According to HSE06 hybrid DFT, copper incorporated on the silicon sublattice (Cu(Si)) in 3C-SiC [F4̄3m, #216] (3C polytype, charge 0, spin 3/2, about Td symmetry, nucleus: Si with 4 C at 1.88 to 1.89 Å, 5.34 Å from the atom with the most spin, mean of 12 alike) has a local spin population from Voronoi analysis of -0.001 electrons. According to HSE06 hybrid DFT, aluminum incorporated on the hafnium sublattice adjacent to tantalum incorporated on the hafnium sublattice (Al(Hf)–Ta(Hf)) in m-HfO₂ (charge +1, spin 1/2, about C1 symmetry, nucleus: Al with 6 O at 1.84 to 2.10 Å, part of the defect, 2.08 Å from the atom with the most spin) (remark: a lower, rearranged state exists) has a local spin population from Voronoi analysis of -0.008 electrons, a net s-electron spin within the atom's projector augmented-wave sphere of -0.002 electrons, an atomic p spin population ρp (PAW sphere) of -0.003 electrons and a Nd↑ − Nd↓ in the atom's PAW sphere of -0.002 electrons. At the PBEsol on HSE06 geometries level, Sn on Si's site next to interstitial Ni in diamond cubic Si [Fd-3m] (charge +1, spin 1/2, about Cs symmetry, nucleus: Ni with 5 Si at 2.26 to 2.38 Å and 1 Sn at 2.52 Å, part of the defect and with the most spin) (remark: sensitive to the k-mesh) shows a local spin population from Voronoi analysis of 0.090 electrons.